compound & symmetry & theory & result \\
\hline
Sc5O7 & C2/m, No. 12 & r2SCAN & ε2 at 3 eV excluding the intraband (Drude) term 0.24; ε2 at 5 eV excluding the intraband (Drude) term 0.70 \\
Zn8Cr & I4/mmm, No. 139 & r2SCAN & number of 3d electrons per chromium atom in filled states 5.4; centroid of the occupied Cr 3d PDOS (EF = 0) -1.96 eV; number of 3d electrons per zinc atom in filled states 10; centroid of the occupied Zn 3d PDOS (EF = 0) -7.90 eV \\
GaCu2Pt3 & Cmmm, No. 65 & r2SCAN & elastic stiffness constant C44 81.2 GPa; elastic stiffness constant C55 88.4 GPa; elastic stiffness constant C66 99.2 GPa \\
humboldtine (FeC2O4·2H2O) & - & HSE06 & magnitude of the largest Fe magnetic moment within atomic spheres 3.51 Bohr magnetons \\
Os2GdB2 & Fddd, No. 70 & r2SCAN & Gd-5d N(EF) per eV per Gd atom 0.17; Gd-4f N(EF) per eV per Gd atom 0.022; Os-5d N(EF) per eV per Os atom 0.48; B-2p N(EF) per eV per B atom 0.085 \\
Hf2Ir2BiSb & Pm & r2SCAN & number of 6p electrons per bismuth atom in filled states 3.5; occupied Bi 6p band center relative to the valence band maximum -3.68 eV; number of 5s electrons per antimony atom in filled states 1.5; occupied Sb 5s band center relative to the valence band maximum -10.31 eV; number of 5p electrons per antimony atom in filled states 3.5; occupied Sb 5p band center relative to the valence band maximum -3.87 eV \\
Ag2CuZnCl6 & P1 & r2SCAN & energy above hull (E_hull) 48 meV atom⁻¹; cohesive energy (E_coh) 2.74 eV atom⁻¹; ρ_calc 3.93 g/cm^3 \\
PaScTe4 & P2/m, No. 10 & r2SCAN+rVV10 & intralayer electron effective mass 5.6 m_e; density of states effective mass for electrons 7.6 m_e; NC (300 K) 5.3e+20 per cm³; energy of the next conduction band above the lowest one 0.03 eV; hole effective mass mh* 1.6 m_e; in-plane hole effective mass 1.8 m_e \\
Ca5In4Sb5 & P4nc & r2SCAN+rVV10 & Fermi-level density of states g(EF) in the presence of SOC 0.55 per eV per atom \\
Al3Co4Ge & Pmmm, No. 47 & r2SCAN & bulk elastic modulus 186 GPa \\
BaK6Cl8 & Fm-3m, No. 225 & r2SCAN+rVV10 & closest Ba–Cl contact distance 3.02 Å; closest K–Cl contact distance 3.14 Å \\
PdIrSc2 & P4/mmm, No. 123 & r2SCAN & closest Sc–Ir contact distance 2.81 Å; closest Sc–Pd contact distance 2.81 Å \\